Calculations on MgCd (space group P4/mmm) with PBEsol yield a formation energy of -0.11 eV/atom. Experimentally, MgCd (B19, Pmma) has a formation enthalpy of -16.3 kJ/mol.

With r2SCAN, we obtain for NaLa2AuO6 (space group P2_1/c) a Debye mean of the sound speeds of 2.94 km/s, a highest sound speed in any direction of 5.27 km/s, a lowest sound speed in any direction of 2.04 km/s, an acoustic impedance of a polycrystal of 36.1 MRayl and a least lattice thermal conductivity at 300 K by Cahill's model of 0.90 W/(m K).

With r2SCAN, we obtain for NbTcSi (space group P-62m) a volume of 14.8 Å³/atom.

With r2SCAN+U, we obtain for Zn2NiSeO6 (space group C2/c) a formation energy of -1.24 eV/atom.

With r2SCAN, we obtain for MgHfSb2O8 (space group Cmmm) a magnetic moment of 0.00 μB/atom.

With r2SCAN+rVV10, we obtain for InSn2Br5 (space group I4/mcm) a volume of 30.4 Å³/atom.

Calculations on a pyrite-type FeSe2(100) slab (without spin polarization) with r2SCAN yield a surface energy of 0.93 J/m2.

Calculations on a Pt5Ga3(110) slab (space group Cmmm) with r2SCAN yield a surface energy of 1.21 J/m2.

Calculations on Tm2CrSbO7 (space group Imma) with r2SCAN+U yield a volume of 11.7 Å³/atom.

Calculations on ScCm7Mo6O30 (space group P1) with r2SCAN+U yield a calculated least direct gap of 2.08 eV.

Calculations on Pd7Se2 (space group P2_1/c) with r2SCAN yield a magnetic moment of 0.00 μB/atom.

With PBEsol, we obtain for Ti2ReSi (space group Ama2) a calculated band gap of 0.00 eV.